interstitial N at the metastable form of the coincidence interface of IrAl(110) with O-terminated α-quartz SiO2(0001), one solute per 1.27 nm² of interface, lattice-matched at 10:6 surface cells with a 0° twist, mismatch strain of 1.4% and -0.6% taken up by SiO2 by r²SCAN (remark: not checked against measurements; an idealized interface, with no sites tried inside the SiO2; the partner has distorted; the clean interface may be only metastable; the host has moments that may be an artifact; the conductor would break within itself first; the fracture surfaces are metastable; the bare oxygen-rich face may have a lower form) → free-surface segregation energy (interstitial, bulk IrAl reference, solute on the IrAl fracture face, negative = binding) -4.28 eV